RPBE//rev-vdW-DF2 predicts that MoOF<sub>4</sub> adsorbed on H-precovered Mo(110) with 10.7 H atoms per nm² (cell cross-section 1.12 nm^2) (remark: the same calculation in rev-vdW-DF2 missed its lab check on clean surfaces; it may split as it lands) has a change in adsorption energy from the clean surface (positive if weaker) of 0.67 eV. RPBE//rev-vdW-DF2 gives atomic H adsorbed on Ru(0001) precovered with 1.3 dmpd per nm² (1.59 nm² cell, dmpd: 2,4-dimethylpentadienyl) (remark: the same calculation in rev-vdW-DF2 missed its lab check on clean surfaces; the clean surface's cell may differ in width) a change in adsorption energy from the clean surface (positive if weaker) of 0.06 eV.